Simulation summary

Q: What does MACE-MPA-0 (machine-learned potential) give for Zr2AlN [R3m, rhombohedral]?
A: The formation energy is -1.07 eV/atom.